Simulation summary

Q: What does PBEsol give for the band of the N-H stretch of hydrogen-bonded NH2 bonded to Hf and Si (the higher in wavenumber of 2 such; one mode per cell) at the reacting site before the step N-H* + N-Hf(NH2)3* → (N)2Hf(NH2)2* + NH3 (earlier: HfCl4 binds at N-H and loses Cl as HCl, then NH3 replaces the grafted group's Cl with NH2, releasing HCl (three times)) on (0001) surface of β-Si<sub>3</sub>N<sub>4</sub> bearing 6.0 NH<sub>2</sub> and 6.0 NH per square nanometer (cell covering 1.5 square nanometres)?
A: The mean length of the stretching bonds is 1.042 Å.